NbZnGa (space group P4/nmm)
functional: PBEsol+DMFT
largest lasting magnetic moment of any d shell in the paramagnetic regime: 0.042 μB
largest instantaneous d-electron local moment: 1.750 μB
ratio of the quasiparticle effective mass to the band mass: 1.107

HfSi$_{2}$O$_{6}$ (space group C2/c), neutral silicon-on-hafnium antisite defect, pure-element reservoirs, 36-atom supercell
functional: r2SCAN
defect formation energy: 4.58 eV

ordered W$_{0.5}$Mo$_{0.5}$Rh (space group Pmm2)
functional: HISS
density of states within about 0.4 eV of the Fermi energy: 0.620 states/eV per atom

Li$_{2}$PbGeCl$_{6}$ (space group R3)
functional: PET-OMAD-S (machine-learned potential)
volume: 23.5 Å³ per atom

Cd$_{2}$Zn$_{5}$S$_{6}$Te (space group R3m), neutral sulfur vacancy defect (site 2 of 6), 42-atom simulation cell
functional: HSE06
calculated largest energy gap near the Fermi level: 0.849 eV
calculated HOMO-LUMO energy gap ΔE$_{HL}$: 0.849 eV

Co$_{2}$InAg$_{3}$Cu$_{4}$ (space group Amm2)
functional: PBEsol
volume: 13.7 Å³ per atom

Sc$_{4}$PdGa$_{3}$ (space group P4/mmm), (110) surface, 7.0-Å-thick slab
functional: HSE12
calculated VBM–CBM gap: 0.00 eV

In$_{3}$Ga$_{3}$SeTe$_{5}$ (space group Cm), neutral gallium-on-indium antisite defect (site 1 of 3), pure-element reservoirs, 36-atom supercell
functional: rVV10
defect formation energy: -0.07 eV

CsSnSb (space group C2/m)
functional: vdW-DF3-opt1
remark: doubtful: it includes the strain energy of another functional's geometry
formation energy per atom: -0.40 eV per atom

CdO (space group I4/m), (110) surface, 12.8 Å film
functional: PBEsol+D3(BJ)
ionization energy: 5.83 eV

CaCdPH (space group P6$_{3}$mc), substitutional lutetium impurity at the calcium site, substituted fraction x = 1/8
functional: PET-MAD-S 1.6 (machine-learned potential)
substitution energy E$_{sub}$: 0.21 eV

CrIr$_{2}$Rh (space group Ama2), substitutional palladium impurity at the rhodium site, substituted fraction x = 1/8
functional: SevenNet-l3i5 (machine-learned potential)
substitution energy E$_{sub}$: 0.40 eV

MoMn$_{2}$Al (space group P4/mmm), (110) surface, 4.2-Å-thick slab
functional: PBEsol+DMFT
largest lasting magnetic moment of any d shell in the paramagnetic regime: 1.702 μB
largest instantaneous d-electron local moment: 2.581 μB
ratio of the quasiparticle effective mass to the band mass: 3.203

Cs2KIrF6 (space group Fm-3m), (110) surface, 6.4 Å film
functional: r2SCAN
surface energy σ: 0.38 J m-2

Ca$_{2}$MnI$_{6}$ (space group P$\bar{3}$1m), 2D sheet, 1 ML
functional: PBEsol+DMFT
largest lasting magnetic moment of any d shell in the paramagnetic regime: 4.875 μB
largest instantaneous d-electron local moment: 4.888 μB

bcc gold, (311) surface, 6.4-Å-thick slab
functional: r2SCAN
surface energy σ: 0.93 J m-2
expt.: Au (Fm-3m): mean surface energy = 1.37 J/m²

Au3Ag2 (space group P4/m)
functional: EAM (force field)
volume: 16.8 Å³ per atom

Au$_{3}$CuIn (space group P2$_{1}$/c)
functional: HISS
density of states within about 0.4 eV of the Fermi energy: 0.222 states/eV per atom

ordered W$_{0.5}$Mo$_{0.5}$ (space group P4/nmm), (100) surface, 8.9-Å-thick slab
functional: HSE12s
calculated VBM–CBM gap: 0.00 eV

Ti12AgIn3 (space group P4/mmm), Cd substituting for In (site 2 of 2), 1 in 6
functional: vdW-DF-C09
remark: doubtful: it includes the strain energy of another functional's geometry
substitution energy E$_{sub}$: 0.54 eV

Mg$_{5}$YPt (space group Cmcm), substitutional nickel impurity at the platinum site, substituted fraction x = 1/6
functional: r2SCAN
density of states within about 0.4 eV of the Fermi energy: 0.457 states/eV per atom

MgY2AlN (space group P4/mmm), neutral Mg-on-Y antisite, 40-atom cell, from the pure elements
functional: PBEsol
defect formation energy: 1.49 eV

D019 MoCo$_{3}$
functional: PBEsol+DMFT
largest lasting magnetic moment of any d shell in the paramagnetic regime: 0.235 μB
largest instantaneous d-electron local moment: 1.766 μB

B$_{5}$P$_{2}$AsSb$_{2}$ (space group Imm2)
functional: optB86b-vdW
remark: doubtful: it includes the strain energy of another functional's geometry
formation energy per atom: 0.08 eV per atom

MnPt$_{2}$Zn$_{8}$ (space group Immm)
functional: optB88-vdW
remark: not the ground state
density of states within about 0.4 eV of the Fermi energy: 0.393 states/eV per atom
DOS spin polarization near E$_{F}$: -21.42 %
max. atomic spin moment m$_{s}$: 3.141 μB

InGa$_{4}$Al$_{3}$Sb$_{8}$ (space group Cm), substitutional selenium impurity at the antimony site (site 2 of 8), substituted fraction x = 1/24
functional: r2SCAN
remark: doubtful
substitution energy E$_{sub}$: -0.39 eV

BaAg$_{2}$SiSe$_{2}$Te$_{2}$ (space group Fmm2), (110) surface, 14.5-Å-thick slab
functional: PBEsol
surface energy σ: 0.21 J m-2

calcium titanate-type magnesium aluminate, substitutional titanium impurity at the magnesium site, substituted fraction x = 1/6
functional: HSE06
substitution energy E$_{sub}$: 1.38 eV

MgLaPt$_{2}$Al$_{2}$ (space group P$\bar{3}$m1), (10$\bar{1}$0) surface, 11.4-Å-thick slab
functional: r2SCAN
electron work function: 4.34 eV

Ta$_{5}$Mo (space group P$\bar{3}$m1), substitutional vanadium impurity at the molybdenum site, substituted fraction x = 1/6
functional: PBEsol
density of states within about 0.4 eV of the Fermi energy: 1.157 states/eV per atom

Sc5Ru4Ga (space group P4/mmm)
functional: vdW-DF2
density of states within about 0.2 eV of the Fermi energy: 0.606 states/eV per atom

Ga2Si2O7 (space group P21/c), (010) surface, 14.1 Å film
functional: r²SCAN+D3(BJ)
surface energy σ: 1.34 J m-2